First-principles data

## MgGe2Bi2 (P3)
r2SCAN+rVV10 results
ρ: 6.96 g cm⁻³
energy above the convex hull of competing phases: 78 meV/atom
crystal binding energy relative to isolated atoms: 3.03 eV/atom
DOS(EF): 0.18 per eV per atom

## LaGa2P3 (P3m1), no spin
r2SCAN+rVV10 results
ρ: 4.55 g cm⁻³
crystal binding energy relative to isolated atoms: 4.33 eV/atom
DOS(EF): 0.161 per eV per atom

## YbMg11Ni4O16 (I4/mmm)
r2SCAN results
ρ: 5.06 g cm⁻³
energy above the convex hull of competing phases: 64 meV/atom
crystal binding energy relative to isolated atoms: 5.17 eV/atom
DOS(EF): 0.26 per eV per atom

## CaTiVCoCu (P3m1)
r2SCAN results
ρ: 4.49 g cm⁻³
energy above the convex hull of competing phases: 90 meV/atom
crystal binding energy relative to isolated atoms: 4.13 eV/atom
DOS(EF): 0.64 per eV per atom

## Sr2LaTaO6 (Pc)
r2SCAN results
ρ: 6.56 g cm⁻³
energy above the convex hull of competing phases: 1 meV/atom
crystal binding energy relative to isolated atoms: 6.63 eV/atom

## SrSc2O2 (P4/nmm)
r2SCAN results
ρ: 3.42 g cm⁻³
energy above the convex hull of competing phases: 67 meV/atom
crystal binding energy relative to isolated atoms: 5.61 eV/atom
DOS(EF): 0.45 per eV per atom

## Cu2CoSe3 (I4/mmm)
r2SCAN+rVV10 results
ρ: 6.67 g cm⁻³
energy above the convex hull of competing phases: 195 meV/atom
crystal binding energy relative to isolated atoms: 3.66 eV/atom
DOS(EF): 0.52 per eV per atom

## ZrNbMoS5 (Cmcm)
r2SCAN+rVV10 results
ρ: 4.90 g cm⁻³
energy above the convex hull of competing phases: 32 meV/atom
crystal binding energy relative to isolated atoms: 5.63 eV/atom

## AuCr2SbO4 (R3)
r2SCAN+U+rVV10 results
ρ: 7.50 g cm⁻³
energy above the convex hull of competing phases: 41 meV/atom
DOS(EF): 0.03 per eV per atom

## Ac3BiTe3 (R3c)
r2SCAN+rVV10 results
ρ: 8.39 g cm⁻³
energy above the convex hull of competing phases: -24 meV/atom
crystal binding energy relative to isolated atoms: 4.83 eV/atom

## α-AlPO4
r2SCAN results
ρ: 2.61 g cm⁻³
energy above the convex hull of competing phases: -80 meV/atom
crystal binding energy relative to isolated atoms: 5.92 eV/atom
measured: density = 2.618 g/cm³ (berlinite, calculated from X-ray cell)

## CaTiRhAgBi3 (P3m1)
r2SCAN results
ρ: 8.77 g cm⁻³
energy above the convex hull of competing phases: 152 meV/atom
crystal binding energy relative to isolated atoms: 3.52 eV/atom
DOS(EF): 0.14 per eV per atom

## Zn5O4 (I-4)
r2SCAN+rVV10 results
ρ: 6.22 g cm⁻³
energy above the convex hull of competing phases: 64 meV/atom
crystal binding energy relative to isolated atoms: 3.62 eV/atom

## KMnAs (P4/nmm)
r2SCAN+rVV10 results
ρ: 3.86 g cm⁻³
energy above the convex hull of competing phases: -152 meV/atom
crystal binding energy relative to isolated atoms: 3.17 eV/atom

## LuMnF6 (I4/mmm)
r2SCAN+U results
ρ: 4.26 g cm⁻³
energy above the convex hull of competing phases: 67 meV/atom

## MnGa3As4 (I-42m)
r2SCAN results
ρ: 5.10 g cm⁻³
energy above the convex hull of competing phases: 105 meV/atom
crystal binding energy relative to isolated atoms: 3.25 eV/atom
DOS(EF): 0.25 per eV per atom

## Ag2ZrGa (Pmma)
r2SCAN results
ρ: 8.55 g cm⁻³
energy above the convex hull of competing phases: 29 meV/atom
crystal binding energy relative to isolated atoms: 3.90 eV/atom
DOS(EF): 0.41 per eV per atom

## Ba6Si (P21/m)
r2SCAN results
ρ: 3.69 g cm⁻³
crystal binding energy relative to isolated atoms: 2.61 eV/atom
DOS(EF): 0.60 per eV per atom

## MnFe6In4AlO18 (Pnnm)
r2SCAN+U+rVV10 results
ρ: 5.75 g cm⁻³
energy above the convex hull of competing phases: 61 meV/atom

## CuFe(CO3)2 (P21/c)
r2SCAN+U+rVV10 results
ρ: 4.21 g cm⁻³
energy above the convex hull of competing phases: 0 meV/atom

## BaPd2S4 (P21/m)
r2SCAN results
ρ: 5.05 g cm⁻³
energy above the convex hull of competing phases: -24 meV/atom
crystal binding energy relative to isolated atoms: 4.15 eV/atom

## Sc5MgSi (Pbcm)
r2SCAN results
ρ: 2.89 g cm⁻³
energy above the convex hull of competing phases: 94 meV/atom
crystal binding energy relative to isolated atoms: 4.01 eV/atom
DOS(EF): 1.03 per eV per atom

## Ti2FeCoSi (Cm)
r2SCAN results
ρ: 6.04 g cm⁻³
energy above the convex hull of competing phases: 65 meV/atom
crystal binding energy relative to isolated atoms: 5.20 eV/atom
DOS(EF): 0.54 per eV per atom

## Al2ZrS5 (P3m1)
r2SCAN+rVV10 results
ρ: 3.05 g cm⁻³
energy above the convex hull of competing phases: 23 meV/atom
crystal binding energy relative to isolated atoms: 5.04 eV/atom
DOS(EF): 0.03 per eV per atom